DFT results

ZrCu₃S₄ in P4̄3m, -1.5% biaxial strain in the (001) plane / GGA-PBEsol / V/N 19.8 Å³ per atom